[GGA-PBEsol] InGa3N4 (space group P3m1), Si_Ga (site 1 of 3), 1 of 12 replaced: substitution energy = -0.48 eV
[r²SCAN] HfSn3O8 (space group C222), vanadium replacing Sn (site 2 of 2), 1 of 12 replaced: substitution energy = -1.90 eV
[MACE-MPA-0 (machine-learned potential)] YB2C2 (space group C2/m), N substituting for B, 1 in 12: substitution energy = 3.05 eV
[GGA-PBE] In4NPAs2 (space group P1), O_N, 1 of 4 replaced: substitution energy = -2.92 eV
[PBE+D3(BJ)] orthorhombic WTe2, As_Te (site 3 of 4), 1 of 16 replaced: substitution energy = 0.31 eV
[PET-OMAD-S (machine-learned potential)] GaSb (space group P3m1), Si substituting for Ga, 1 in 18: substitution energy = 0.70 eV
[PET-OMAD-S (machine-learned potential)] LaRu2Si2 (space group I4/mmm), Ag_Ru, 1 of 10 replaced: substitution energy = 1.16 eV
[r2SCAN+D3(BJ)-ATM] CdSb-type ZnSb, Ge_Sb, 1 of 16 replaced (remark: doubtful: it includes the strain energy of another functional's geometry): substitution energy = 0.78 eV
[SevenNet-l3i5 (machine-learned potential)] Ta2WMoN4 (space group P-6m2), Pb_W, 1 of 4 replaced: substitution energy = 3.65 eV
[optB88-vdW] In3PSb2 (space group P3m1), Pb substituting for In (next to 4 Sb), 1 in 12 (remark: doubtful: it includes the strain energy of another functional's geometry): substitution energy = 0.84 eV
[GGA-PBE] GaAl2N3 (space group R3), Sn substituting for Ga (site 1 of 2), 1 in 8: substitution energy = 3.48 eV
[PET-MAD-S 1.6 (machine-learned potential)] Mo3TlTe3 (space group P63/m), Cd_Tl, 1 of 4 replaced: substitution energy = 0.96 eV
[GGA-PBEsol] CsCl-type BeCo, Al_Be, 1 of 16 replaced: substitution energy = -0.19 eV
[PET-OMat-S+D3(BJ) (machine-learned potential)] KIF4 (space group Fmmm), Te_I, 1 of 4 replaced: substitution energy = -0.74 eV
[PET-OMAD-S (machine-learned potential)] Sb4Se3Te3 (space group P-1), Sn_Sb (site 2 of 2), 1 of 12 replaced (remark: doubtful: it includes the strain energy of another functional's geometry): substitution energy = -0.35 eV
[r²SCAN] ScAlO3 (space group R32), Zn_Al, 1 of 8 replaced: substitution energy = 6.12 eV
[AM05] Sr3Ca2O5 (space group C2/m), Ba_Sr (site 2 of 2), 1 of 9 replaced (remark: doubtful: it includes the strain energy of another functional's geometry): substitution energy = 0.67 eV
[GGA-PBE] wurtzite AlP (space group P63mc), Sb_P, 1 of 18 replaced (remark: doubtful: it includes the strain energy of another functional's geometry): substitution energy = 1.43 eV
[BLYP] ScAl2N3 (space group P-3m1), O_N (next to 1 Al and 4 Sc), 1 of 18 replaced (remark: doubtful: it includes the strain energy of another functional's geometry): substitution energy = -1.94 eV
[PBE+D3(BJ)] TaMoS3Te (space group P3m1), vanadium replacing Ta, 1 of 4 replaced: substitution energy = 0.66 eV
[SevenNet-0 (machine-learned potential)] Na2Ti2Sb2O (space group I4/mmm), Li substituting for Na, 1 in 10: substitution energy = -0.14 eV
[GGA-PBEsol] cubic BaF2 (space group Fm-3m), Y_Ba, 1 of 8 replaced: substitution energy = 1.36 eV
[PBE+D3] Ge3Si3N8 (space group Pm), S_N (site 3 of 8), 1 of 16 replaced (remark: doubtful: it includes the strain energy of another functional's geometry): substitution energy = 3.17 eV
[vdW-DF-cx] GeSiCSn (space group P63mc), Ga substituting for Ge, 1 in 8 (remark: doubtful: it includes the strain energy of another functional's geometry): substitution energy = 0.24 eV